Simulation summary

thermal ALD of MoSi₂ on the Si-terminated MoSi₂(101̄1) surface of the hexagonal phase, with MoOCl₄, SiH₄ and H₂ as first, second and third reactants, doses: 10 Pa for 2 s then 100 Pa for 10 s then 100 Pa for 10 s, with 5 s purges; a mean-field microkinetic model on rev-vdW-DF2 (worse than guessing on published processes) (remark: this model missed its lab check; some by-products' volatility is assumed; whether it grows is reversed if a metal atom can join or leave the film with one halogen; saturation is unsure, as dense layers rebuild the surface; by-products leave only because the model's crowding weakens their binding; self-limited growth; the amount may depend on the film's assumed reach); net per-cycle Mo growth at 400 °C 0.49 atoms/nm²; net per-cycle Si growth at 400 °C 0.98 atoms/nm²